DFT results

DFT (r2SCAN) gives an O vacancy near the interface of HfO2 on Si(001) (2.7 Å into the amorphous HfO2 from interface 1, the upper (001) face of Si against HfO2, at a site bonded to 3 Hf) (remark: one site in one model; one charge is only metastable; the same calculation in HSE06 missed its lab check) a trap energy ET − EV for the +1/0 transition, referenced to the Si valence band of 1.06 eV.
DFT-PBEsol predicts that the perovskite phase of BaTiO3 ((110) film at -2% biaxial strain, space group Amm2) (remark: not checked against measurements) has a strain energy relative to the unstrained cell of 44.0 meV per formula unit and a mean in-plane stress (positive for tension) of -6.3 GPa.
optB88-vdW//rev-vdW-DF2 gives the reaction AlH(Cp)* → Al(Cp)* + H* on Al/Co-terminated CoAl(110) (remark: this method puts whole depositions too far uphill) a surface reaction energy ΔE, each adsorbate in its own cell of -0.55 eV.
RPBE-D3//r²SCAN+rVV10 gives ZnEt2 adsorbed on amorphous HfO2 with 6.7 F per nm² (intact molecule, surface coverage 0.84 nm^-2) (remark: not checked against measurements; one small patch, and a learned potential made the glass; the surface is metastable, as it has a lower form; a bond of the surface opens) an electronic adsorption energy ΔE_ads, exothermic negative of -0.74 eV.
PBE0-D3(BJ)//ωB97X-D3(BJ) predicts that the gas-phase dissociative ionization e⁻ + InMe3(NH3) → InMe3 + NH3⁺ + 2 e⁻ (remark: not checked against measurements) has a thermochemical threshold Eth(0 K) of 10.63 eV.
ωB97M-V//ωB97X-D3(BJ) predicts that the gas-phase dissociative electron attachment e⁻ + GaH2Ph → GaHPh⁻ + H (remark: not checked against measurements) has a thermochemical threshold Eth(0 K) of 2.09 eV.
LAK on r²SCAN geometries gives a Zn atom (bonded to 4 O; 3.47 Å from the defect) at an O vacancy (charge 0; the missing O was bonded to 1 In, 1 Ga and 2 Zn; nearest metals Ga at 1.5 Å, In at 2.0 Å, Zn at 2.1 Å, Zn at 2.8 Å and Zn at 2.9 Å) in amorphous indium gallium zinc oxide with an atomic ratio of In:Ga:Zn = 5:1:6 (remark: such values missed their lab check; a learned potential made the glass) a ⁶⁷Zn quadrupole coupling constant (C_Q) of -16.3 MHz.
ωB97M-V//ωB97X-D3(BJ) predicts that the gas-phase ligand exchange TaF5 + TiCl4 → TaClF4 + TiCl3F (remark: not checked against measurements) has a ΔH of reaction at 298 K of 4.7 kJ mol⁻¹, a ΔG_rxn (100 °C, 1 bar) of -2.8 kJ mol⁻¹, a ΔG_rxn (200 °C, 1 bar) of -4.9 kJ mol⁻¹, a ΔG_rxn (300 °C, 1 bar) of -7.0 kJ mol⁻¹ and a ΔG_rxn (400 °C, 1 bar) of -9.1 kJ mol⁻¹.